Computed values

When CaPd4Ga2 (P42/mnm) is calculated with r2SCAN meta-GGA, the real part of the dielectric function at 633 nm is -7.6 and the dielectric loss factor ε″ at 633 nm wavelength is 17. We ran r2SCAN meta-GGA on Mg4 Ni1 Zn1 (I4/mcm, tetragonal) and found that its real part of the dielectric function at 633 nm is -14 and its dielectric loss factor ε″ at 633 nm wavelength is 18. When Bi1 S2 Ti1 (R-3m, rhombohedral) is calculated with r2SCAN meta-GGA, the real part of the dielectric function at 633 nm is -1.7 and the dielectric loss factor ε″ at 633 nm wavelength is 8.2. When As1 Bi1 La4 Te2 (P2/m, monoclinic) is calculated with r²SCAN+rVV10, the real part of the dielectric function at 633 nm is 8.3 and the dielectric loss factor ε″ at 633 nm wavelength is 4.6. When Au2 Ga1 Mg3 (Immm, orthorhombic) is calculated with r2SCAN meta-GGA, the real part of the dielectric function at 633 nm is -21 and the dielectric loss factor ε″ at 633 nm wavelength is 20. When TaV2Ga2 (C2/m) is calculated with r2SCAN meta-GGA, the real part of the dielectric function at 633 nm is 2.4 and the dielectric loss factor ε″ at 633 nm wavelength is 24. When Mo14 W1 Zr1 (Cmmm, orthorhombic) is calculated with r2SCAN meta-GGA, the real part of the dielectric function at 633 nm is -0.74 and the dielectric loss factor ε″ at 633 nm wavelength is 30. When AgSb3 (R-3m) is calculated with r²SCAN+rVV10, the real part of the dielectric function at 633 nm is -31 and the dielectric loss factor ε″ at 633 nm wavelength is 28.